Calculated properties

Pd on Ni's site in amorphous Ni50Zr50, mean over sites by r²SCAN (remark: this method missed its lab check; a learned potential made the glass; only 1 site gave a value; sites were chosen for an easy hop of the host's atom) → vacancy-assisted diffusion activation energy measured from the Ni self-diffusion value (difference of migration barriers, less the binding to the vacancy) -0.05 eV